LaYO₂(O₂) (Cm); r²SCAN; rms displacement along one axis at 298 K (La) 0.066 Å; rms displacement along one axis at 298 K (Y) 0.068 Å; rms displacement along one axis at 298 K (O) 0.083 Å
SmCrTeO₆ (P3̄1c); r2SCAN+U; rms displacement along one axis at 298 K (Sm) 0.071 Å; rms displacement along one axis at 298 K (Cr) 0.061 Å; rms displacement along one axis at 298 K (Te) 0.056 Å; rms displacement along one axis at 298 K (O) 0.079 Å
ZnMn₃Cr₈S₁₆ (R3m); r²SCAN; rms displacement along one axis at 298 K (Zn) 0.090 Å; rms displacement along one axis at 298 K (Mn) 0.088 Å; rms displacement along one axis at 298 K (Cr) 0.075 Å; rms displacement along one axis at 298 K (S) 0.080 Å
Li₂CeP₂ (P3̄m1); r²SCAN; rms displacement along one axis at 298 K (Li) 0.122 Å; rms displacement along one axis at 298 K (Ce) 0.076 Å; rms displacement along one axis at 298 K (P) 0.086 Å
Cs3FeBr5 (I4/mcm); r2SCAN+U+rVV10; rms displacement along one axis at 298 K (Cs) 0.175 Å; rms displacement along one axis at 298 K (Fe) 0.162 Å; rms displacement along one axis at 298 K (Br) 0.187 Å
Sr₆N₂Te₃ (R3̄c); r2SCAN+rVV10; rms displacement along one axis at 298 K (Sr) 0.103 Å; rms displacement along one axis at 298 K (N) 0.096 Å; rms displacement along one axis at 298 K (Te) 0.101 Å
Ba₃In₂P₄ (C2/c); r2SCAN+rVV10; rms displacement along one axis at 298 K (Ba) 0.117 Å; rms displacement along one axis at 298 K (In) 0.098 Å; rms displacement along one axis at 298 K (P) 0.103 Å
AgMgNiF₆ (C2/c); r2SCAN+U; rms displacement along one axis at 298 K (Ag) 0.088 Å; rms displacement along one axis at 298 K (Mg) 0.095 Å; rms displacement along one axis at 298 K (Ni) 0.089 Å; rms displacement along one axis at 298 K (F) 0.113 Å
KFe2S3 (Cmcm); r²SCAN; rms displacement along one axis at 298 K (K) 0.199 Å; rms displacement along one axis at 298 K (Fe) 0.124 Å; rms displacement along one axis at 298 K (S) 0.147 Å
LaMg2TaN4 (Pmn21); r²SCAN; rms displacement along one axis at 298 K (La) 0.084 Å; rms displacement along one axis at 298 K (Mg) 0.082 Å; rms displacement along one axis at 298 K (Ta) 0.065 Å; rms displacement along one axis at 298 K (N) 0.085 Å
CsGd₂Ag₃Te₅ (Cmcm); r2SCAN+rVV10; rms displacement along one axis at 298 K (Cs) 0.140 Å; rms displacement along one axis at 298 K (Ag) 0.148 Å; rms displacement along one axis at 298 K (Gd) 0.109 Å; rms displacement along one axis at 298 K (Te) 0.111 Å
Sr₂FeH₆ (Fm3̄m); r²SCAN; rms displacement along one axis at 298 K (Sr) 0.087 Å; rms displacement along one axis at 298 K (Fe) 0.075 Å; rms displacement along one axis at 298 K (H) 0.149 Å
LiLuF4 (I41/a); r²SCAN; rms displacement along one axis at 298 K (Li) 0.112 Å; rms displacement along one axis at 298 K (Lu) 0.074 Å; rms displacement along one axis at 298 K (F) 0.102 Å
TlCoUS₃ (Cmcm); r²SCAN; rms displacement along one axis at 298 K (Tl) 0.218 Å; rms displacement along one axis at 298 K (Co) 0.108 Å; rms displacement along one axis at 298 K (U) 0.091 Å; rms displacement along one axis at 298 K (S) 0.105 Å
Sr3CaCu2O6 (Cm); r²SCAN; rms displacement along one axis at 298 K (Sr) 0.072 Å; rms displacement along one axis at 298 K (Ca) 0.082 Å; rms displacement along one axis at 298 K (Cu) 0.069 Å; rms displacement along one axis at 298 K (O) 0.084 Å
YHf₂F₁₁ (Ibam); r²SCAN; rms displacement along one axis at 298 K (Y) 0.066 Å; rms displacement along one axis at 298 K (Hf) 0.063 Å; rms displacement along one axis at 298 K (F) 0.129 Å
6H-perovskite Ba₃ZrIr₂O₉; r²SCAN; rms displacement along one axis at 298 K (Ba) 0.081 Å; rms displacement along one axis at 298 K (Zr) 0.055 Å; rms displacement along one axis at 298 K (Ir) 0.050 Å; rms displacement along one axis at 298 K (O) 0.083 Å
Ba₂ZnGe₂O₇ (P4̄2₁m); r²SCAN; rms displacement along one axis at 298 K (Ba) 0.093 Å; rms displacement along one axis at 298 K (Zn) 0.087 Å; rms displacement along one axis at 298 K (Ge) 0.077 Å; rms displacement along one axis at 298 K (O) 0.103 Å
ScFeSi (Pnma); r²SCAN; rms displacement along one axis at 298 K (Sc) 0.072 Å; rms displacement along one axis at 298 K (Fe) 0.073 Å; rms displacement along one axis at 298 K (Si) 0.074 Å
La₃PtO₇ (Cmcm); r²SCAN; rms displacement along one axis at 298 K (La) 0.088 Å; rms displacement along one axis at 298 K (Pt) 0.058 Å; rms displacement along one axis at 298 K (O) 0.100 Å
Ba₃Al₄O₉ (P1̄); r²SCAN; rms displacement along one axis at 298 K (Ba) 0.093 Å; rms displacement along one axis at 298 K (Al) 0.078 Å; rms displacement along one axis at 298 K (O) 0.101 Å
MoN₂ (P6₃/mmc); r²SCAN; rms displacement along one axis at 298 K (Mo) 0.038 Å; rms displacement along one axis at 298 K (N) 0.053 Å
SrB2O4 (P21/c); r²SCAN; rms displacement along one axis at 298 K (Sr) 0.078 Å; rms displacement along one axis at 298 K (B) 0.066 Å; rms displacement along one axis at 298 K (O) 0.071 Å
monoclinic Li₃BN₂; r²SCAN; rms displacement along one axis at 298 K (Li) 0.119 Å; rms displacement along one axis at 298 K (B) 0.086 Å; rms displacement along one axis at 298 K (N) 0.099 Å